a-Nb2Sr2O7 on Si / r²SCAN (remark: a learned potential made the glass; this method failed its lab check) / insulator mass density ρ 4.183 g cm⁻³ / high-frequency dielectric constant of the insulator 3.302
amorphous Si33.33O66.67, Ni_Si defect, average over sites / HSE (remark: this method failed its lab check; a learned potential made the glass; HSE06 spreads holes too much in silica) / (0/+1) level relative to the valence band maximum 0.91 eV / (0/+1) level's depth below the conduction band minimum 6.58 eV
AcSF (P4/nmm), N on S's site / r²SCAN with HSE06 band edges (remark: further charges may be stable) / (+2/+3) level relative to the valence band maximum 0.13 eV
ordered Mg0.75Hg0.25Te (P-43m) / r²SCAN+rVV10 / average linear thermal expansion coefficient at 300 K 4.7 ×10⁻⁶ K⁻¹ / mean α_L (300–1000 K) 5.3 ×10⁻⁶ K⁻¹ / coefficient of thermal expansion at 300 K in the full quasiharmonic approximation 4.9 ×10⁻⁶ K⁻¹ / average Gruneisen parameter at 300 K 0.48 / (∂P/∂T)_V at 300 K 0.55 MPa/K / zero-point volume expansion 0.39 % of volume